DFT results

| compound | symmetry | case | theory | result | observed |
|---|---|---|---|---|---|
| K2AuNbO4 | Amm2 | - | r2SCAN, of the electrons alone, at long wavelengths | RI 2.202; linear birefringence 0.340 | - |
| RbBe2F5 | C2 | - | r2SCAN, of the electrons alone, at long wavelengths | RI 1.335; linear birefringence 0.007 | RbBe2F5 (phase not stated): refractive index 1.332 (mean index) |
| LaFeN2 | P3121 | - | DFT-r2SCAN | V/N 14.8 Å³/atom | - |
| La6MoO12 | R-3 | temperature: 300 | Boltzmann equation in PET-MAD, on a structure that the potential relaxed and DFT didn't | average phonon thermal conductivity at room temperature from Boltzmann transport with an ML potential 2.24 W/(m·K); largest eigenvalue of the κ_l tensor at room temperature (MLIP + BTE) 2.56 W/(m·K); phonon thermal conductivity κ_ph in the direction where it is lowest, from the Boltzmann equation with an ML potential at room temperature 2.08 W/(m·K); MLIP-based Boltzmann-transport lattice thermal conductivity anisotropy (highest/lowest direction) at room temperature 1.23; average lattice thermal conductivity without isotope scattering at room temperature from the Boltzmann transport equation with a machine-learned interatomic potential 2.24 W/(m·K); phonon ⟨Γ/ω⟩ at room temperature (MLIP, BTE) 4.6 % | - |
| MgAgAs-type ScAuSn | - | - | DFT-r2SCAN | ρ_calc 8.87 g/cc; decomposition energy (negative if stable) -165 meV atom⁻¹; cohesive energy 4.39 eV/atom | - |
| YSbTe4 | P4/nmm | - | r2SCAN+rVV10 | net spin moment 0.00 μ_B/atom | - |
| NaSr2N | P-3m1 | - | DFT-r2SCAN | V/N 32.2 Å³/atom | - |
| KBaVO4 | Pnma | - | DFT-r2SCAN | static dielectric constant 11.2 | - |
| RbBiCl2F2 | P21/m | - | r2SCAN, of the electrons alone, at long wavelengths | linear birefringence 0.214; RI 1.690 | - |
| defect chalcopyrite HgGa2Se4 | I-4 | - | r2SCAN, of the electrons alone, at long wavelengths | RI 2.744; linear birefringence 0.062 | - |
| perovskite SrPdH3 | - | - | DFT-HSE06 | net spin moment 0.00 μ_B/atom | - |
| SbBO3 | P21/c | - | DFT-r2SCAN | net spin moment 0.00 μ_B/atom | - |
| MgPtSi | Pnma | - | r2SCAN+rVV10 | heat of formation -0.75 eV/atom | - |
| AgMgF5 | C2/c | - | DFT-r2SCAN | heat of formation -2.20 eV/atom | - |
| Ba4O3(O2) | Pm | - | DFT-r2SCAN | d_h 9.6 pC/N; maximum shear-mode piezoelectric charge coefficient 28.3 pC/N; max. thickness-shear k² 9.9 % | - |
| RuSbAs | Pmn21 | - | r2SCAN, at 300 K with vibrations | V(300 K) from r2SCAN with phonon contributions 19.29 Å³/atom | - |
| MgAs2O4 | P42/mbc | - | DFT-r2SCAN | calculated band gap 3.36 eV | - |
| SmCuS2 | P21/c | temperature: 300 | Boltzmann equation in r2SCAN | Tr(κ_L)/3 at room temperature from DFT (r2SCAN) and the Boltzmann transport equation 1.69 W/(m·K); r2SCAN phonon thermal conductivity κ_ph in the direction of poorest heat conduction at room temperature 1.57 W/(m·K); maximum-to-minimum directional phonon thermal conductivity ratio at room temperature from the r²SCAN functional 1.2; mean relative phonon linewidth at room temperature (r2SCAN) 4.6 %; proportion of κ_L due to wave-like phonon tunnelling at room temperature (Boltzmann equation, r2SCAN) 15 % | - |
| Zn3P2F2 | P-3m1 | - | DFT-r2SCAN | heat of formation -1.02 eV/atom | - |
| tantalum pentoxide | I4/mmm | - | r2SCAN, of the electrons alone, at long wavelengths | RI 2.063; linear birefringence 0.050 | Ta2O5 (phase not stated): refractive index 2.28 (at 400 nm) |
| CsBaH3 | P4/mbm | - | time-dependent LDA | main EELS peak energy (TDDFT) 20.3 eV | - |
| Li2CaMgCl6 | R3 | - | DFT-r2SCAN | ρ_calc 2.23 g/cc; decomposition energy (negative if stable) 24 meV atom⁻¹; cohesive energy 3.75 eV/atom | - |
| PbLuCuSe2S | Cmcm | - | DFT-r2SCAN | heat of formation -1.19 eV/atom | - |
| cubic rubidium hexafluorotitanate | - | - | PBEsol, harmonic | minimum PBEsol ω_opt at Γ (< 0 if imaginary) 19 cm⁻¹; PBEsol wavenumber of the highest mode at q = 0 with no LO-TO correction 588 cm⁻¹; lowest phonon frequency at cell-doubling q-points (PBEsol, negative if imaginary) 27 cm⁻¹; PBEsol minimum phonon frequency ω_min (negative if imaginary, otherwise set to 0) 0 cm⁻¹; highest phonon frequency calculated with PBEsol 645 cm⁻¹; centroid of the PBEsol phonon density of states 226 cm⁻¹ | - |